crystal & space group & case & functional & remark & vacancy–solute binding energy, positive for attraction [eV] \\
\hline
AlRu & Pm-3m, no. 221 & hafnium diffusion via vacancies, Hf substituting for Ru together with an Ru vacancy as the initial state, whose lowest-energy solute-vacancy complex places Hf on an Al site & PBEsol on r²SCAN geometries & not checked against measurements; the host rearranges differently round the pair and the lone vacancy & 0.50 \\
ZrC & Fm-3m, no. 225 & cadmium diffusion via vacancies, on the Zr sublattice, in a pair with one Zr vacancy & RPBE on r²SCAN geometries & not checked against measurements & 3.25 \\
Ti2N & P42/mnm, no. 136 & yttrium diffusion via vacancies, on the Ti sublattice, in a pair with one Ti vacancy & optB86b-vdW on r²SCAN geometries & not checked against measurements & 0.36 \\
Ni2Si & Pnma, no. 62 & niobium diffusion via vacancies, Ni-substitutional, in a pair with V_Ni, axes chosen so that c > a > b & RPBE on r²SCAN geometries & not checked against measurements & 0.21 \\
Al3Ru2 & I4/mmm, no. 139 & vanadium diffusion via vacancies, on the Al sublattice, in a pair with one Al vacancy & PBEsol on r²SCAN geometries & not checked against measurements & 0.26 \\
RuSi & Pm-3m, no. 221 & hafnium diffusion via vacancies, on the Si sublattice, in a pair with one Si vacancy & optB86b-vdW on r²SCAN geometries & not checked against measurements & 0.22 \\